bare m-HfO2(001) surface, surface O atom (bonded to 2 Hf, and to N of the adsorbate; 0.3 Å below the adsorbate-free surface's top heavy atom) beside intact adsorbed N2O, at a coverage of 0.95/nm²; PBEsol ΔSCF on r2SCAN+rVV10 geometries (remark: its lab check passed, but had no case like this; the surface is metastable, as it has a lower form); O 1s binding energy (referenced to the vacuum level of the adsorbate-free surface, calibrated to one measured line) 538.13 eV; O 1s core-level shift with respect to the substrate line 1.95 eV
SiO2 (amorphous, Si-CH3 coverage 4.1 nm⁻²), surface O atom (bonded to Si, and to Hf of the adsorbate; 1.0 Å below the adsorbate-free surface's top heavy atom) beside reacted Hf(OiPr)4 (split into C9H21HfO3 (on O) and C3H7O (on Si)), at a coverage of 0.34/nm²; PBEsol ΔSCF on r2SCAN+rVV10 geometries (remark: its lab check passed, but had no case like this; one small patch, and a learned potential made the glass; other products may be lower); O 1s binding energy (referenced to the vacuum level of the adsorbate-free surface, calibrated to one measured line) 535.98 eV; O 1s core-level shift with respect to the substrate line -1.32 eV